Simulation summary

* bare W(110) slab, reaction Mo(NtBu)2(NMe2)2 → Mo(NtBu)(NMe2)2* + NtBu* (Mo(NtBu)2(NMe2)2 = bis(tert-butylimido)bis(dimethylamido)molybdenum) at a full inhibitor layer of 3-hexyne (bound by hexyne → C6H9* + ½ H2; 3.4 per nm²), less one molecule per cell,, simulation cell cross-section 1.48 nm²: r²SCAN+rVV10 (remark: not checked against measurements; from a constrained structure, not a true saddle) apparent barrier (transition state vs. separated reactants) 4.16 eV, activation energy from the adsorbed state 5.10 eV, ΔETS, inhibited minus uninhibited surface, each at its best site 9.34 eV
* amorphous SiO2 surface bearing 4.1 OH groups per nm², reaction Mo(CO)6 → Mo(CO)5* + CO at a full inhibitor layer of CF3COOH (bound by CF3COOH + OH* → C2O2F3* + H2O; 3.4 per nm²), simulation cell cross-section 1.45 nm²: rev-vdW-DF2//r²SCAN+rVV10 (remark: not checked against measurements; an unconfirmed saddle; one patch of a glass that a learned potential made; the slab has a lower form) apparent barrier (transition state vs. separated reactants) 1.37 eV, activation energy from the adsorbed state 1.82 eV, ΔETS, inhibited minus uninhibited surface, each at its best site 0.85 eV
* amorphous Si3N4 with 4.3 NH2 and 4.3 NH per 100 Å² of surface, reaction [C2H2N3]* + Ru(EtCp)2 → EtCp* + [C2H2N3]Ru(EtCp) (Ru(EtCp)2 = bis(ethylcyclopentadienyl)ruthenium) at a full inhibitor layer of 1,2,4-triazole (bound by triazole + NH2* → C2H2N3* + NH3; 3.4 per nm²), less one molecule per cell,, simulation cell cross-section 1.16 nm²: rev-vdW-DF2//r²SCAN+rVV10 (remark: not checked against measurements; from a constrained structure, not a true saddle; its edge-sharing tetrahedra may be unusually reactive; one patch of a glass that a learned potential made; the slab has a lower form) apparent barrier (transition state vs. separated reactants) 4.42 eV, activation energy from the adsorbed state 5.38 eV
* amorphous Al2O3 surface bearing 7.2 OH groups per nm², reaction O-[C3H9Si]* + MoOCl4 → O-MoOCl3* + [C3H9Si]Cl at a full inhibitor layer of (dimethylamino)trimethylsilane (bound by SiMe3(NMe2) + H* → SiC3H9* + C2H7N; 2.7 per nm²), less one molecule per cell,, simulation cell cross-section 1.11 nm²: optB88-vdW//r²SCAN+rVV10 (remark: not checked against measurements; one patch of a glass that a learned potential made; the slab has a lower form) apparent barrier (transition state vs. separated reactants) 0.02 eV, activation energy from the adsorbed state 1.04 eV, reaction energy with the products still adsorbed, referenced to the separated reactants -1.39 eV, reaction energy between isolated reactants and isolated products -0.63 eV
* bare Ru(0001) slab, reaction Hf(NMe2)4 → C8H23HfN4* + H* (by C-H scission; Hf(NMe2)4 = tetrakis(dimethylamido)hafnium) at a full inhibitor layer of acetylacetone (enol) (bound by Hacac → C5H7O2* + ½ H2; 2.5 per nm²), less one molecule per cell,, simulation cell cross-section 1.57 nm²: rev-vdW-DF2//r²SCAN+rVV10 (remark: not checked against measurements) apparent barrier (transition state vs. separated reactants) -0.22 eV, activation energy from the adsorbed state 0.60 eV, ΔETS, inhibited minus uninhibited surface, each at its best site 2.62 eV, reaction energy with the products still adsorbed, referenced to the separated reactants -0.75 eV
* amorphous HfO2 surface bearing 6.7 OH groups per nm², reaction BCl3 → BCl2* + Cl*, simulation cell cross-section 1.19 nm²: ωB97M-V//r²SCAN+rVV10 (remark: r2SCAN+rVV10 missed its lab check on barriers; one patch of a glass that a learned potential made; other bonds change too) apparent barrier (transition state vs. separated reactants) -2.12 eV
* clean (100) surface of TiN, reaction Ru(C6H6)(chd) → Ru(chd)* + C6H6* (Ru(C6H6)(chd) = (benzene)(1,3-cyclohexadiene)ruthenium) at a full inhibitor layer of acetylacetone (enol) (bound by Hacac → C5H7O2* + ½ H2; 3.4 per nm²), less one molecule per cell,, simulation cell cross-section 1.78 nm²: r²SCAN+rVV10 (remark: not checked against measurements; from a constrained structure, not a true saddle) apparent barrier (transition state vs. separated reactants) 0.83 eV, ΔETS, inhibited minus uninhibited surface, each at its best site 1.79 eV
* bare Cu(111) slab, reaction MoO2Br2 → MoO2Br* + Br*, simulation cell cross-section 0.88 nm²: optB88-vdW//r²SCAN+rVV10 (remark: r2SCAN+rVV10 missed its lab check on barriers; a structure isn't fully relaxed; an unconfirmed saddle) apparent barrier (transition state vs. separated reactants) -1.16 eV